Q: What does PBEsol give for an indium atom occupying a gold lattice site (5-fold site) in orthorhombic AgAu3Ga4Sr2 [C222, no. 21] (site fraction 1/9)?
A: The substitutional energy is 0.80 eV.

Task: estimate the r2SCAN result for a neutral nitrogen-site vacancy (site 4 of 6) in monoclinic AsB5Ga2N6 [Cm, no. 8] (vs. pure elements, 42 atoms/cell).
Answer: E_f 2.45 eV

Task: estimate the r²SCANh result for a gallium atom occupying an antimony lattice site in rhombohedral Sb2SnTe4 [R-3m, no. 166] (site fraction 1/8) (remark: doubtful).
Answer: calculated largest spacing between adjacent energy levels near the Fermi level 0.295 eV

Task: estimate the HSE06 result for triclinic ordered GaAs0.5Sb0.5 [P1, no. 1].
Answer: calculated largest spacing between adjacent energy levels near the Fermi level 0.741 eV and calculated occupied-unoccupied gap 0.741 eV
Experiment gives GaAs0.5Sb0.5 (alloy, F-43m) a band gap of 0.81 eV.

Q: What does PBEsol give for trigonal AgCl6KOs [P312, no. 149]?
A: The largest single-site spin moment (m_max) is 1.129 μB.

Q: What does r2SCAN give for Ru substituting for Ir in IrNi7 [Fm-3m] (1 in 4)?
A: The substitutional energy is 0.54 eV.

Q: What does HSE06+D3(BJ) give for a neutral tin-on-hafnium antisite defect (site 3 of 3) in trigonal Hf3SSe7Sn [P3m1, no. 156] (vs. pure elements, 36 atoms/cell) (remark: doubtful: it includes the strain energy of another functional's geometry)?
A: The E_f is 3.73 eV.

Task: estimate the r²SCAN+D3(BJ)-ATM result for the tetragonal PdRhTi4(110) surface [P4/mmm, no. 123] (8.6 Å thick film).
Answer: γ_surf 2.41 J/m^2

Q: What does r²SCAN+D3(BJ) give for an ultrathin sheet of monoclinic InSbTe3 [P2/m, no. 10] (1 monolayer)?
A: The energy of cleavage is 0.33 J/m^2.

Q: What does HSE06 give for a neutral aluminum interstitial in monoclinic AlAsIn3Sb3 [C2, no. 5] (vs. pure elements, 48 atoms/cell) (remark: doubtful: it includes the strain energy of another functional's geometry)?
A: The E_f is 2.20 eV.

Q: What does r2SCAN give for an indium atom occupying a zinc lattice site in orthorhombic Sb2Sr2Zn [Cmc21, no. 36] (site fraction 1/6)?
A: The lattice constant a is 4.743 Å, the unit-cell parameter b is 17.52 Å, the c-axis length is 7.902 Å, the avg. dopant–NN distance (4 neighbors) is 2.956 Å and the lattice volume change on a per-atom basis is 1.422 %.

Q: What does HSE12s+SOC give for an ultrathin sheet of monoclinic NbS5V [P21/m, no. 11] (2 layers thick)?
A: The DOS within ~0.2 eV of EF is 0.162 states/eV per atom.